According to DFT-HSE06, the As–C complex (As_C–C_i) in C in Fd-3m, #227 (charge 0, spin 1/2, about Cs symmetry, nucleus: C with 3 C at 1.33 to 1.45 Å and 1 As at 2.01 Å, part of the defect, 1.33 Å from the atom with the most spin) (remark: its atoms moved far from the named sites) has an isotropic ¹³C hyperfine coupling constant of -26.2 MHz, an axial component b of the carbon-13 hyperfine tensor (A∥ = a + 2b) of -2.15 MHz, a site spin magnetisation (Voronoi-cell integration) of 0.001 electrons, a Ns↑ − Ns↓ in the atom's PAW sphere of -0.004 electrons and an atomic p spin population ρp (PAW sphere) of -0.014 electrons.